Cmcm SnSe(010)/Imm2 SrSi₆N₈(100) interface by r2SCAN+rVV10 with HSE06 band edges → valence offset (film less substrate) 2.73 eV, conduction offset (film less substrate) -1.23 eV